Computed values

At the DD-PBE0 level, F_O in low-density a-InGaZnO4 (4.75 g/cm³) (at an O site originally bonded to Ga at 1.86 Å, Zn at 1.96 Å, Zn at 2.00 Å, Zn at 2.07 Å, Fermi level at the conduction band minimum, against ½F2 and ½O2) (remark: a learned potential made the glass; not checked against measurements; one site in one model) shows a defect formation energy E^f[X^q] for q = +1 of 0.38 eV and a defect formation energy E^f[X^q] for q = -1 of 0.10 eV.
At the r²SCAN level, palladium impurity atoms dissolved in cubic RuAl (ruthenium aluminide) (space group No. 221) (rich limits set by the pure elements or spontaneous vacancies, ignoring other compounds) (remark: this method missed its lab check) shows an equilibrium activation energy Q for diffusion via Ru vacancies in the Ru-rich limit, measured from its lowest-energy site of 3.92 eV and a Q (V_Ru mechanism, equilibrium, Al-rich, from the most stable site) of 2.50 eV.
According to optB88-vdW//rev-vdW-DF2, on Mo(110), the step Mo(cyclo-CCHCHCHCH)(CO)2(NO)(a) → Mo(CO)2(NO)(a) + cyclo-CCHCHCHCH(a) (remark: this method puts whole depositions too far uphill; a ligand is bound by another atom than usual) has a surface reaction energy ΔE, each adsorbate in its own cell of 0.12 eV.
At the ωB97X-D3(BJ) level, gaseous AlH(NMe2)⁺ (singlet, cation of: (dimethylamido)hydridoaluminium) shows a zero-point vibrational energy of 2.438 eV.
According to r2SCAN+rVV10//rev-vdW-DF2, the reaction BN* → B* + N* on Ru(0001) (remark: not checked against measurements) has a surface reaction energy ΔE, each adsorbate in its own cell of -0.49 eV.
According to rev-vdW-DF2, the reaction cyclo[C(CH3)CH2CH2CHCH]* → MeCpH* + H* on Ir(111) (MeCpH: 1-methylcyclopentadiene) (remark: not checked against measurements) has a surface reaction energy ΔE, each adsorbate in its own cell of -0.55 eV.
According to LAK on r2SCAN geometries, an O atom (bonded to 1 In and 2 Zn; to 1 In and 3 Zn without the defect; 2.95 Å from the defect) at an O vacancy holding one H (charge +1; as H on metal; the missing O was bonded to 1 In and 3 Zn; nearest metals Zn at 1.9 Å, Zn at 2.0 Å, In at 2.4 Å, Zn at 2.8 Å and Zn at 3.1 Å) in a-In-Zn-O (cation ratio In:Zn = 1:5) (remark: such values missed their lab check; a learned potential made the glass) has an oxygen-17 quadrupolar coupling C_Q of 3.74 MHz.
At the HSE06 level, F interstitial in amorphous In-Ga-Zn-O (In:Ga:Zn = 1:2:1) (at a site where it rests at charge -1 as a fluoride ion, with F bonded to Ga at 2.10 Å, In at 2.23 Å, In at 2.26 Å, Fermi level at the conduction band minimum, against ½F2) (remark: a learned potential made the glass; not checked against measurements; one site in one model) shows a defect formation energy E^f[X^q] for q = -1 of -3.07 eV.
At the LDA on rescaled PBEsol geometries level, the (223) facet of NiSi2 (nickel disilicide) (fluorite structure, unreconstructed, terrace ending in a whole Si-Ni-Si layer, vicinal to (111), second lowest-energy edge termination in PBEsol at midway chemical potentials, whose least coordinated atom is Si with 5 neighbours, with 1 more Si atom per period than the crystal and its terraces would have) (remark: not checked against measurements) shows a WF of 4.78 eV.
According to r2SCAN-D4//ωB97X-D3(BJ), the gas-phase ion-pair formation e⁻ + Ni(CO)3(PH3) → Ni(CO)2(PH3)⁻ + CO⁺ + e⁻ (remark: not checked against measurements) has a thermochemical reaction threshold ΔE(0 K) of 14.44 eV.
At the r2SCAN+rVV10 level, the etch reaction Rh(s) + 2 HCl(g) + CO(g) → RhCl2(CO)(g) + H2(g) of crystalline Rh (space group Fm-3m) shows a net reaction energy per atom removed of 0.81 eV.
According to r²SCAN, a Co_Sc substitutional defect at the Σ3 (112)[1-10] symmetric tilt GB in Al3Sc (L1_2) (substituting for Sc 2.9 Å from the boundary plane, one solute atom per 1.64 nm²) (remark: not checked against measurements) has an E_seg vs. substitutional solute in bulk Al3Sc (E_seg < 0: segregation favored) of -0.61 eV.